DFT results

r²SCAN+rVV10 run on TiU₃K₄S₈ (space group R3̄m) finished: sizes of spin moments (with spin-orbit coupling, U) = 2.23 μB, sizes of spin moments (with spin-orbit coupling, Ti) = 1.34 μB
r²SCAN+rVV10 run on C10H10Na2O8S2 (space group P21/c) finished: electron mass (along b) = 1.1 m_e
r²SCAN+rVV10 run on BiPtTi (space group R3̄m) finished: interband ε2 (3 eV) = 18, interband ε2 (5 eV) = 11
r2SCAN run on La6CoIrAu2 (space group P21/c) finished: mean Bader charge (La) = 1.20 e, mean Bader charge (Co) = -1.59 e, mean Bader charge (Ir) = -1.98 e, mean Bader charge (Au) = -1.82 e
r²SCAN+U run on CaFeO3 (space group Imma) finished: mean Bader basin volume (Ca) = 11.3 Å³, mean Bader basin volume (Fe) = 6.6 Å³, mean Bader basin volume (O) = 11.9 Å³
r2SCAN run on Zn₃Cu₈Ca (space group P3m1) finished: absorption of a small sphere in water (400 to 700 nm) = 20 μm²/μm³, absorption of a small sphere in water (700 to 1350 nm) = 2.2 μm²/μm³
r²SCAN+rVV10 run on AsN2Se2 (space group C2/m) finished: electrons per atom (filled shells, As 4s) = 1.8, band centre from the Fermi level (filled shells, As 4s) = -10.92 eV, electrons per atom (filled shells, As 4p) = 2.4, band centre from the Fermi level (filled shells, As 4p) = -4.24 eV, electrons per atom (filled shells, N 2p) = 3.0, band centre from the Fermi level (filled shells, N 2p) = -6.63 eV
r²SCAN+rVV10 run on Y₄As₃Te (space group P6₃/mmc) finished: electrons per atom (filled shells, Y 4d) = 2.0, electrons per atom (filled shells, As 4s) = 1.5, band centre from the Fermi level (filled shells, As 4s) = -11.15 eV, electrons per atom (filled shells, As 4p) = 4.0, band centre from the Fermi level (filled shells, As 4p) = -3.08 eV, electrons per atom (filled shells, Te 5s) = 1.7
r2SCAN run on Y2IrIn8 (space group P4/mmm) finished: volume = 24 Å³/atom
r2SCAN run on HfZr2NiIr2Al3 (space group Amm2) (remark: metallic, and in good metals electrons carry most of the heat) finished: bulk over shear modulus = 2.45, longitudinal sound speed = 5.18 km/s, transverse sound speed = 2.66 km/s, mean sound speed = 2.98 km/s, Debye temperature = 347 K, minimum lattice thermal conductivity = 0.89 W/(m K)
r2SCAN run on Zr3Pt12Al (space group P4/mmm) finished: permittivity at 633 nm (ε1) = 10, permittivity at 633 nm (ε2) = 39
r2SCAN run on Sc4Ir5Al (space group P4/mmm) finished: wavelength (dip in reflectance) = 400 nm, reflectance (dip in reflectance) = 30 %
r2SCAN run on ZnBaTeO₅ (space group C2/c) finished: field gradient Vzz (Ba) = 21.8 ×10²¹ V/m², field gradient's asymmetry (Ba) = 0.20, quadrupole coupling size (Ba) = 124 MHz, highest NQR line (Ba) = 62.6 MHz, field gradient Vzz (Zn) = 2.05 ×10²¹ V/m², field gradient's asymmetry (Zn) = 0.74
r2SCAN run on Pt₆RuNb₂ (space group C2/m) finished: colour CIELAB (L*) = 82, colour CIELAB (a*) = 0.00, colour CIELAB (b*) = -3, colour CIELAB (C*) = 3
r²SCAN+rVV10 run on SrAgSb2 (space group P4/nmm) finished: absorption of a small sphere in water (400 to 700 nm) = 29 μm²/μm³, absorption of a small sphere in water (700 to 1350 nm) = 7.5 μm²/μm³
HSE06 run on V₄MgO₈ (space group Cm) finished: sizes of the largest moments within atomic spheres (V) = 1.48 μB